First-principles data

YNiC$_2$ (102) surface (space group Amm2), spin polarisation off
functional: r²SCAN
surface energy γ: 1.66 J/m²

La$_2$MgAl$_7$ (110) surface (space group P$\bar{4}$m2)
functional: r²SCAN
surface energy γ: 0.91 J/m²

KCu$_3$Sb$_2$ (101) surface (space group C2/m)
functional: r²SCAN
surface energy γ: 0.47 J/m²

Mg(CH$_5$N$_3$)$_6$(BH$_4$)$_2$ (0001) surface (space group R$\bar{3}$)
functional: r2SCAN+rVV10
surface energy γ: 0.23 J/m²

Mn$_2$Co$_3$Al (10$\bar{1}$1) surface (space group P$\bar{3}$m1)
functional: r²SCAN
surface energy γ: 2.19 J/m²

Tm$_{13}$In$_2$ (1$\bar{2}$1) surface (space group P$\bar{1}$)
functional: r²SCAN
surface energy γ: 1.10 J/m²

Hf$_{24}$MnSi$_{15}$ (010) surface (space group Imm2)
functional: r²SCAN
surface energy γ: 2.46 J/m²

Sr$_8$Ta$_{15}$NbO$_{48}$ (010) surface (space group P1)
functional: r²SCAN
surface energy γ: 1.35 J/m²

Mg$_4$Ag$_5$In (105) surface (space group P4/mmm)
functional: r²SCAN
surface energy γ: 0.86 J/m²

Sc$_4$ZrV$_{23}$Ge$_{24}$ (001) surface (space group C2)
functional: r²SCAN
surface energy γ: 1.74 J/m²

Sc$_2$Fe$_3$Al (21$\bar{3}$0) surface (space group P6$_3$/mmc)
functional: r²SCAN
surface energy γ: 2.00 J/m²

KBa (10$\bar{1}$4) surface (space group R$\bar{3}$m)
functional: r²SCAN
surface energy γ: 0.21 J/m²